Simulation summary

Compound	Symmetry	Theory	Energy of formation [eV/atom]
trigonal Se2 Te1 Zn3	#156	r2SCAN	-0.7
tetragonal Ba3 Ge2 Se1 Si2	#108	r2SCAN	-1.0
Y3SiC	Cmcm	r2SCAN	-0.6
tetragonal Be3 Pt1	#139	r2SCAN	-0.5
monoclinic As1 B3 O6	#15	r2SCAN	-2.2
trigonal Ba2 Ga1 Nb1 O6	#164	r2SCAN	-2.9
PtRuTe4	P21/c	r2SCAN+rVV10	-0.3
monoclinic O8 P2 V3	#14	r2SCAN+U	-2.4